Computed values

Compound, Symmetry, System, Method, Remark, Result
orthorhombic tungsten diphosphide, -, "(0 2 1) facet, terminated by P over P and W", r²SCAN, -, γ_avg 1.74 J/m²; half the trace of the mean surface stress tensor (tensile positive) 4.8 N/m
ordered CuIn₀.₅Al₀.₅Te₂, I4̄, Mg at the Al position, HSE06, -, acceptor ionization energy (0/1-) 0.05 eV; (0/1-) level's depth below the conduction band minimum 1.50 eV
samarium cobaltite perovskite, -, "(1 0 0) facet, terminated by 2 O over Sm, from the bulk band edges", r²SCAN+U, 4f levels left out, E_vac − E_CBM 4.82 eV
BaNiO3-type barium zirconium selenide, -, "neutral vacant Se site, Se-rich", r²SCAN+rVV10, "Another defect let the crystal relax to a form that is 21 meV per atom lower, so the crystal is unstable at 0 K, and these numbers are for the undistorted form", defect formation energy 1.37 eV
NpPt intermetallic, Cmcm, "(0 0 1) facet, terminated by NpPt over NpPt", r²SCAN, -, workfunction 3.26 eV
potassium chromium vanadium oxide KCrV₂O₇, P2/c, "(2 1 0) facet, terminated by O over O and O", r²SCAN+U, -, atom-projected moment m of the Cr atoms closest to the surface 2.33 μB
ruthenium hafnium silicide Ru₂HfSi, Fm3̄m, "Ge at the Si position, in the growth that favours it most", r²SCAN with HSE06 band edges, -, formation energy at the VBM for charge state 0 -0.06 eV
cadmium gallium tin arsenide CdGa₂SnAs₄, I4̄2m, "(1 1 0) facet, terminated by a half-occupied layer of Ga₂As₂ over CdSnAs₂", r²SCAN+rVV10, -, mean in-plane tensile surface stress 1.2 N/m
Ba3TaO6, C2/m, "(111) surface, ending in O over O, O and Ba", r²SCAN, -, surface energy per unit area 0.48 J/m²
sinoite (disilicon dinitride oxide), -, "Co at the Si position, in the growth that favours it most", r²SCAN with HSE06 band edges, -, defect formation energy E^f for a mid-gap Fermi level 3.34 eV
rocksalt magnesium oxide, -, N at the O position, r²SCAN with HSE06 band edges, -, (2+/1+) level relative to the valence band maximum 0.37 eV; (2+/1+) level's depth below the conduction band minimum 6.17 eV; (1+/0) level relative to the valence band maximum 1.25 eV; donor ionization energy (1+/0) 5.30 eV; acceptor ionization energy (0/1-) 2.63 eV; (0/1-) level's depth below the conduction band minimum 3.91 eV
barium zinc platinum oxide Ba₃ZnPtO₆, R3̄c, "interstitial O, in the growth that favours it most", r²SCAN with HSE06 band edges, further charges may be stable, formation energy at the VBM for charge state +1 1.89 eV; formation energy at the VBM for charge state 0 1.82 eV; formation energy at the VBM for charge state -1 3.87 eV; formation energy at the VBM for charge state -2 5.86 eV